{"formula": "H segregated at the Σ5 (210)[001] symmetric tilt grain boundary in fcc Au", "case": "most stable site, solute coverage of 1 atom per 0.76 nm²", "xc": "DFT-r2SCAN", "solute-to-nearest-Au distance for the H solute [Å]": 1.78, "net Bader charge of the H solute [e]": -0.03, "volume of the Voronoi polyhedron around the H solute [Å^3]": 12.9}